Calculated properties

With DFT (r2SCAN), we obtain for monolayer In₂S₃ in the α-In₂Se₃ structure (at -1% biaxial strain, uniform polarization reversal at fixed lattice) (remark: not checked against measurements) a switching barrier of 30.87 meV per 5-atom cell.

With RPBE//r²SCAN+rVV10, we obtain for the removal of one surface atom as H2O(g) on HBr/a-InGaZnO₄ (coverage 7.7 nm⁻², clean starting surface) (1.16 nm² cell) (remark: not checked against measurements; a rebuilt layer, which a real surface needn't reach; an upper bound; one patch of a glass that a learned potential made) an energy required for removal at the least strongly held site found, any ligands being taken from the surface of 1.40 eV.

With rev-vdW-DF2 on r²SCAN+rVV10 geometries, we obtain for the reaction Si-Si + HF → Si-F + H-Si of one molecule with one Si-Si bond in amorphous Si₄₀C₄₄H₆₀ (SiC:H, [H] = 42 at.%) (at one 2.49 Å bond picked for a low product, with the attacked Si bonded to 1 H, 2 C and 1 Si, and the leaving Si to 3 C and 1 Si at angles of 98°, 107° and 135° to the bond) (remark: the same calculation in r2SCAN+rVV10 missed its lab check on reaction energies; the glass is a bond-switching model) an E(product) − E(empty glass) − E(free molecule) of -1.85 eV.

Calculations on polar orthorhombic (Pca21) Hf0.5Zr0.5O2 with Ge on 9.38% of the cation sites (stress-free, one quasi-random Zr15Hf14Ge3O64 cell, uniform polarization reversal with the polar and spacer layers swapping roles) with DFT (PBEsol) (remark: not checked against measurements; another path to the same state is lower) yield a ferroelectric switching barrier of 41.4 meV per formula unit.

Calculations on Li-Nb codoped zincblende GaN with 12.5% and 12.5% of the cations replaced, respectively (stress-free, one quasi-random Ga36Li6Nb6N48 cell) with r²SCAN+rVV10 (remark: not checked against measurements) yield a total energy difference with respect to the wurtzite phase of -46.5 meV per formula unit.

Calculations on a pair made of F in an interstitial position and B replacing C in 4H-carborundum (4H polytype, charge 0, Cs symmetry, atom: the defect's B, with 1 F and 3 Si as neighbours) with DFT (r2SCAN) yield a maximum eigenvalue of the atom's 3×3 on-site Hessian block (all other atoms frozen) of 29.1 eV/Å², a self-force constant along the middle principal axis with the rest of the lattice frozen of 28.4 eV/Å² and a self-force constant along the softest principal axis with the rest of the lattice frozen of 19.7 eV/Å².

Calculations on the reaction O-SiPh(OMe)2* + H2O → O-SiPh(OH)(OMe)* + MeOH (co-reactant's ligand exchange; following O-H* + SiPh(OMe)3 → O-SiPh(OMe)2* + MeOH; the grafted Si is bonded to one O of the surface) on α-cristobalite SiO2(101) with 4.9 single silanols per nm² (1.63 nm² cell) with transition-state theory on rev-vdW-DF2//r²SCAN+rVV10 (remark: r2SCAN+rVV10 missed its lab check on barriers; a higher saddle may lie on the way) yield a log10 of the rate constant in s⁻¹ from the adsorbed state at 300 °C of 1.4 and a log10 of the rate constant in s⁻¹ from the adsorbed state at 400 °C of 2.8.

With r²SCAN+SOC, we obtain for shandite-type Pb₂Rh₃Se₂ (r2SCAN structure) a Sharvin conductance per unit area through the (0001) plane of 0.254 ×10¹⁵ S/m², a Sharvin conductance per unit area through the (101̄0) plane of 0.305 ×10¹⁵ S/m², a Sharvin conductance per unit area through the (112̄0) plane of 0.305 ×10¹⁵ S/m² and a Sharvin conductance per unit area through the (101̄1) plane of 0.306 ×10¹⁵ S/m².

Calculations on P solute atom at an Ta lattice site, coherent TB on (112), in elemental tantalum in Im3̄m (after sliding sideways from the ideal structure) with DFT (r2SCAN) yield a Q_Bader(P), site nearest the fault plane of -1.39 e, a dNN(P), site closest to fault plane of 2.662 Å, a QTAIM charge of P at a site remote from the fault of -1.37 e, a shortest bond length of P in the bulk-like region away from the fault of 2.745 Å and a relaxation volume Ω_rel in the bulk-like region distant from the fault of -5.7 Å^3.

Calculations on gaseous Cr(PF3)3 (name: tris(trifluorophosphine)chromium) with ωB97M-V//ωB97X-D3(BJ) (remark: a ground state's spin is unsure) yield a proportion of P 3p character in the extra electron's orbital in the optimised anion structure of 56 %, a proportion of F 2p character in the extra electron's orbital in the optimised anion structure of 10 %, a weight of the relaxed anion's excess-electron orbital outside the span of the occupied free-atom shells of 29 % and an excess-electron orbital RMS radius (optimised anion) of 2.3 Å.

With ωB97M-V//ωB97X-D3(BJ), we obtain for gaseous ZnCpMe (name: (cyclopentadienyl)(methyl)zinc) (remark: not checked against measurements; the ion is at best metastable) an adiabatic electron affinity including structural rearrangement of the anion of -0.25 eV and a vertical detachment energy of the rearranged anion of 0.87 eV.

With PBEsol + defect scattering theory, we obtain for interstitial Cl in RhSi in P213 (remark: not checked against measurements; only the initial slope, as a whole at.% may add far less; may not be converged with the cell's size; a host atom left its site as it relaxed) a dilute-limit defect resistivity per at.% of 715 μΩ cm per at.%.